DFT results

At the r2SCAN level, Y2MnRh4P3 [#115] shows a states at the Fermi level of 0.47 per eV per atom.
According to r2SCAN+U, AgCrOF4 [#2] has a states at the Fermi level of 0.32 per eV per atom.
At the r2SCAN level, Ta3InC [Cmcm] shows a states at the Fermi level of 0.40 per eV per atom.
At the r2SCAN level, Mg9ZnGa2 [#123] shows a states at the Fermi level of 0.36 per eV per atom.
According to r2SCAN, Os3AlSi2 [#123] has a states at the Fermi level of 0.36 per eV per atom.
According to r2SCAN, Sc3Zn3N [Fd-3m] has a states at the Fermi level of 0.41 per eV per atom.
According to r2SCAN, Sc4Zr5 [I4/mmm] has a states at the Fermi level of 1.35 per eV per atom.
According to r2SCAN+rVV10, Ba3LaS4 [P2/c] has a states at the Fermi level of 0.30 per eV per atom.
At the r2SCAN level, Ti5Ge2As2 [#64] shows a states at the Fermi level of 0.33 per eV per atom.
According to r2SCAN+rVV10, ZnIn2Bi [#123] has a states at the Fermi level of 0.36 per eV per atom.
At the r2SCAN+rVV10 level, MgIn4SnSe8 [#160] shows a states at the Fermi level of 0.27 per eV per atom.
At the r2SCAN level, Fe2RhSi [P4mm] shows a states at the Fermi level of 0.31 per eV per atom.
At the r2SCAN+rVV10 level, Cs3Ce3PuSe8 [#166] shows a states at the Fermi level of 1.09 per eV per atom.
At the r2SCAN level, Cr2AgAu9 [P4/mmm] shows a states at the Fermi level of 0.28 per eV per atom.
According to r2SCAN, Fe4Co3 [#12] has a states at the Fermi level of 0.39 per eV per atom.
According to r2SCAN, Sc3Rh2Ir [P-3m1] has a states at the Fermi level of 0.29 per eV per atom.